DFT results

Formula & Space group & System & Functional & Remark & Magnetization M [μB/atom] \\
\hline
tetragonal O$_{6}$RuSr$_{2}$Ti & P4/mmm, tetragonal & under biaxial strain of +1.2% in the (100) plane & DFT-PBEsol & - & 0.06 \\
rhombohedral In$_{2}$MnNi$_{4}$Sc & R$\bar{3}$m, rhombohedral & under biaxial strain of +1.5% in the (0001) plane & DFT-PBE & - & 0.54 \\
monoclinic CoF$_{4}$Li & P2$_{1}$/c, monoclinic & -2% strain applied along the [100] axis & DFT-r2SCAN & not the ground state & 0.67 \\
monoclinic S$_{8}$Sn$_{2}$TiV & C2/m, monoclinic & - & DFT-PBEsol & - & 0.10 \\